Simulation summary

r2SCAN+rVV10 on rev-vdW-DF2 geometries run on bare Ta(110), ordered monolayer of the alcohol C18H38O (R-OH → RO* + ½ H2, R = octadecyl), 5.21 molecules per nm², 2 per cell (remark: this kind of calculation missed its lab check; such changes were mostly too negative) finished: change in work function after coating (Δφ) = -2.71 eV
rev-vdW-DF2 run on bare NiAl(110), ordered monolayer of the carboxylic acid C7H5F9O2 (R-COOH → RCOO* + ½ H2, R = 1H,1H,2H,2H-perfluorohexyl), 3.46 molecules per nm², 2 per cell (remark: this kind of calculation missed its lab check; such changes were mostly too negative) finished: change in work function after coating (Δφ) = -0.18 eV
rev-vdW-DF2 run on adsorbate-free W(110) surface, ordered monolayer of the carboxylic acid C7H5F9O2 (R-COOH → RCOO* + ½ H2, R = 1H,1H,2H,2H-perfluorohexyl), 1-molecule cell, 3.54 molecules/nm² (remark: this kind of calculation missed its lab check; such changes were mostly too negative; a carboxylate has bent over, and binds through its carbon too) finished: change in work function after coating (Δφ) = 0.79 eV
optB88-vdW on rev-vdW-DF2 geometries run on bare rutile SnO2(110), ordered monolayer of the phosphonic acid C11H25O4P (R-PO(OH)2 → RPO3H* + H*, R = 11-hydroxyundecyl, H* on a surface anion), 2.33 molecules per nm², 1 per cell (remark: this kind of calculation missed its lab check; sensitive to the slab's thickness; such changes were mostly too negative; protons moved, so the layer isn't quite the equation's product) finished: coating-induced vacuum level shift without band bending = -1.24 eV
rev-vdW-DF2 run on adsorbate-free Al(111) surface, ordered monolayer of the phosphonic acid C6H2F5O3P (R-PO(OH)2 → RPO3H* + ½ H2, R = pentafluorophenyl), 2-molecule cell, 4.15 molecules/nm² (remark: this kind of calculation missed its lab check; such changes were mostly too negative; a thicker slab binds a little more weakly) finished: change in work function after coating (Δφ) = -0.24 eV
rev-vdW-DF2 run on pristine Ta-terminated θ-TaN (0001) surface, ordered monolayer of the phosphonic acid C10H6F17O3P (R-PO(OH)2 → RPO3H* + ½ H2, R = 1H,1H,2H,2H-perfluorodecyl), 1-molecule cell, 3.36 molecules/nm² (remark: this kind of calculation missed its lab check; such changes were mostly too negative; a packing that reacted further is lower, so the layer may not last) finished: change in work function after coating (Δφ) = -2.51 eV
optB88-vdW on rev-vdW-DF2 geometries run on bare CoSi2(111), ending in a Si-Co-Si trilayer, ordered monolayer of the amine C12H27N (R-NH2 → RNH2*, R = dodecyl), 2-molecule cell, 5.47 molecules/nm² (remark: this kind of calculation missed its lab check; such changes were mostly too negative; noisy by about 0.05 eV; not every molecule is bonded to the surface) finished: change in work function after coating (Δφ) = -2.67 eV
BEEF-vdW on rev-vdW-DF2 geometries run on clean monoclinic HfO2(001), ordered monolayer of the sulfonic acid C6H6O3S (R-SO3H → RSO3* + H*, R = phenyl, H* on a surface anion), 2-molecule cell, 2.53 molecules/nm² (remark: this kind of calculation missed its lab check; such changes were mostly too negative; the surface may rebuild to a lower form; includes a rearrangement of the surface) finished: coating-induced vacuum level shift without band bending = -0.86 eV
optB88-vdW on rev-vdW-DF2 geometries run on bare monoclinic ZrO2(-111), ordered monolayer of the alcohol C10H5F17O (R-OH → RO* + H*, R = 1H,1H,2H,2H-perfluorodecyl, H* on a surface anion), 2.25 molecules per nm², 1 per cell (remark: this kind of calculation missed its lab check; such changes were mostly too negative) finished: coating-induced vacuum level shift without band bending = -1.02 eV
r2SCAN+rVV10 on rev-vdW-DF2 geometries run on adsorbate-free Cu(100) surface, ordered monolayer of the carboxylic acid C13H23F3O2 (R-COOH → RCOO* + ½ H2, R = 12,12,12-trifluorododecyl), 1-molecule cell, 3.94 molecules/nm² (remark: this kind of calculation missed its lab check; such changes were mostly too negative) finished: change in work function after coating (Δφ) = 0.34 eV
optB88-vdW on rev-vdW-DF2 geometries run on adsorbate-free anatase TiO2(101), ordered monolayer of the thiol C6H5F9S (R-SH → RS* + H*, R = 1H,1H,2H,2H-perfluorohexyl, H* on a surface anion), 2-molecule cell, 3.45 molecules/nm² (remark: this kind of calculation missed its lab check; such changes were mostly too negative; protons moved, so the layer isn't quite the equation's product) finished: coating-induced vacuum level shift without band bending = -0.55 eV
BEEF-vdW on rev-vdW-DF2 geometries run on adsorbate-free Ru(0001) surface, ordered monolayer of the thiol C6HF5S (R-SH → RS* + ½ H2, R = pentafluorophenyl), 2-molecule cell, 3.97 molecules/nm² (remark: this kind of calculation missed its lab check; such changes were mostly too negative) finished: change in work function after coating (Δφ) = 0.10 eV